Y3Cu4Si4 (Immm, orthorhombic)
functional: r2SCAN
shear modulus G: 82 GPa
elastic modulus (E): 199 GPa

monoclinic ZrO2(11-1) with an AuSn4(010) overlayer, fit 2
functional: r2SCAN+rVV10
shortest interfacial contact distance: 2.14 Å
interface dipole: 0.516 eV

MoP(10-11) with a body-centered cubic W(110) overlayer, fit 4
functional: r2SCAN+rVV10
work of separation: 4.92 J m-2
shortest interfacial contact distance: 2.46 Å
contact potential difference Φ(W) − Φ(MoP): 0.606 eV

KHoS2(10-14)/BeO(10-10) heterointerface
functional: r2SCAN+rVV10 with HSE06 band edges
remark: 4f levels left out
valence band discontinuity ΔE_v (positive if higher in KHoS2): 2.26 eV
conduction band discontinuity ΔE_c (positive if higher in KHoS2): -4.16 eV

HfS2(0001) with a CaIr2P2(10-10) overlayer
functional: r2SCAN+rVV10
work of separation: 1.02 J m-2
shortest interfacial contact distance: 2.47 Å
interface dipole: -1.64 eV

P4/nmm BaHfN2(001) on Pm-3m KMgF3(100)
functional: r2SCAN+rVV10
work of separation: 1.86 J m-2
shortest interfacial contact distance: 2.20 Å
interface dipole: -1.92 eV

P-3m1 Sc2C(01-11) on P4/ncc Sr3SiO5(101)
functional: r2SCAN+rVV10 with HSE06 band edges
remark: this method failed a lab check: a barrier's change between two metals on one substrate
Schottky barrier Φ_n: 1.08 eV
Schottky barrier Φ_p: 4.53 eV

Fm-3m Pd(100) on I4/mmm Ca4P2O(001)
functional: r2SCAN+rVV10 with HSE06 band edges
remark: this method failed a lab check: a barrier's change between two metals on one substrate
Schottky barrier Φ_n: 0.748 eV
Schottky barrier Φ_p: 1.29 eV

Rb2PtS2(001) with a NaAlF4(010) overlayer
functional: r2SCAN+rVV10
work of separation: 0.549 J m-2
shortest interfacial contact distance: 2.77 Å
interface dipole: 0.774 eV

Pnma PbBr2(001) on F-43m InP(111)A, fit 2
functional: r2SCAN+rVV10 with HSE06 band edges
valence band discontinuity ΔE_v (positive if higher in PbBr2): -1.82 eV
conduction band discontinuity ΔE_c (positive if higher in PbBr2): 0.314 eV

BaSiF6(11-20)/RuAl2(001) heterointerface
functional: r2SCAN+rVV10 with HSE06 band edges
valence band discontinuity ΔE_v (positive if higher in BaSiF6): -6.61 eV
conduction band discontinuity ΔE_c (positive if higher in BaSiF6): 3.11 eV

AlAsO4(01-12) with a trigonal GeO2(10-11) overlayer
functional: r2SCAN+rVV10
shortest interfacial contact distance: 1.71 Å

TiN(100) with a Hf3Si2(110) overlayer
functional: r2SCAN+rVV10
work of separation: 3.09 J m-2
shortest interfacial contact distance: 2.10 Å
contact potential difference Φ(Hf3Si2) − Φ(TiN): 1.36 eV

CdTe(110) with an AuZn(110) overlayer
functional: r2SCAN+rVV10
remark: this method failed a lab check: work of separation
work of separation: 0.968 J m-2

Cu(001) on HfO2(−111) (baddeleyite structure)
functional: r2SCAN+rVV10
interface distance d_int: 1.62 Å

CaTiO3(100) (orthorhombic perovskite structure) covered by Ta(110)
functional: r2SCAN+rVV10
remark: this method failed a lab check: a work of adhesion's change between two substrates
work of separation: 2.22 J m-2
work of adhesion (limited to the metal's work of cohesion): 2.22 J m-2
equilibrium wetting angle θ_eq: 103 deg

Fm-3m SrS(100) on C2/m Ga2O3(100)
functional: r2SCAN+rVV10 with HSE06 band edges
valence band discontinuity ΔE_v (positive if higher in SrS): 2.27 eV
conduction band discontinuity ΔE_c (positive if higher in SrS): 1.51 eV

1L-ZrNCl/1L-GaS
functional: HSE06 with r2SCAN's spin-orbit shift
calculated band gap E_g of GaS: 3.30 eV
calculated band gap E_g of ZrNCl: 2.88 eV

Au(111) with a LaRh2(110) overlayer
functional: r2SCAN+rVV10
work of separation: 2.79 J m-2
shortest interfacial contact distance: 2.69 Å
contact potential difference Φ(LaRh2) − Φ(Au): -2.30 eV

MgGa2SnN4 (I-42m)
functional: r2SCAN+rVV10
total magnetic moment per atom: 0.00 μB/atom

Bi2Se3(0001) with a Ti3B4(001) overlayer
functional: r2SCAN+rVV10
shortest interfacial contact distance: 2.17 Å
interface dipole: -1.12 eV

Pm-3m ScAl3(110) on Pnma MoO3(100)
functional: r2SCAN+rVV10 with HSE06 band edges
remark: this method failed a lab check: a barrier's change between two metals on one substrate
Schottky barrier Φ_n: 0.121 eV
Schottky barrier Φ_p: 3.08 eV

TaB2(10-11) on top of BaBiO3(10-1)
functional: r2SCAN+rVV10 with HSE06 band edges
remark: this method failed a lab check: a barrier's change between two metals on one substrate
Schottky barrier Φ_n: -0.555 eV
Schottky barrier Φ_p: 1.14 eV

YPO4(100) with a NaYS2(0001) overlayer
functional: r2SCAN+rVV10
work of separation: 0.348 J m-2
shortest interfacial contact distance: 2.31 Å
interface dipole: -0.572 eV

monolayer Bi2Te3 on NbN(100)
functional: r2SCAN+rVV10
unrelaxed interfacial cleavage energy: 0.957 J m-2
vertical distance between the monolayer and the surface: 2.89 Å
work function Φ of the contact: 3.21 eV
ΔE_vac on adding the sheet: 0.889 eV

Fm-3m Rb2Se(110) on I-42d CuInSe2(110)
functional: r2SCAN+rVV10 with HSE06 band edges
valence band discontinuity ΔE_v (positive if higher in Rb2Se): -0.839 eV
conduction band discontinuity ΔE_c (positive if higher in Rb2Se): 1.05 eV

PbSb2Te4 (2L)
functional: r2SCAN+rVV10
remark: this method failed a lab check: work of separation
work of separation: 0.319 J m-2

HfS3(001) with a hexagonal C(0001) overlayer
functional: r2SCAN+rVV10
remark: this method failed a lab check: work of separation
work of separation: 0.318 J m-2

NaI(100) with a Tl(0001) overlayer
functional: r2SCAN+rVV10
remark: this method failed a lab check: work of separation
work of separation: 0.284 J m-2

Mo2N(100) (anti-anatase structure) covered by In(101)
functional: r2SCAN+rVV10
work of separation: 2.14 J m-2
work of adhesion (limited to the metal's work of cohesion): 1.03 J m-2
equilibrium wetting angle θ_eq: 0 deg
interface distance d_int: 2.37 Å

P6/mmm HfB2(0001) on F-43m InP(111)B
functional: r2SCAN+rVV10
remark: this method failed a lab check: work of separation
work of separation: 3.72 J m-2

LaSe(100) on top of cubic GeTe(100), fit 2
functional: r2SCAN+rVV10 with HSE06 band edges
remark: this method failed a lab check: a barrier's change between two metals on one substrate
Schottky barrier Φ_n: -0.0137 eV
Schottky barrier Φ_p: 0.295 eV